Calculated properties

According to r²SCAN+rVV10//rev-vdW-DF2, the loss of one H atom from adsorbed CH<sub>3</sub>CHCH to the Ru(0001) surface, leaving CH<sub>3</sub>CCH* and H* (remark: not checked against measurements) has a reaction energy E<sub>rxn</sub>, non-interacting separate adsorbates of -0.56 eV.
At the r²SCAN+rVV10//rev-vdW-DF2 level, the reaction Mo(acac)* → Mo* + acac* on Mo(111) (acac: acetylacetonate) (remark: this method puts whole depositions too far uphill) shows a reaction energy E<sub>rxn</sub>, non-interacting separate adsorbates of -0.05 eV.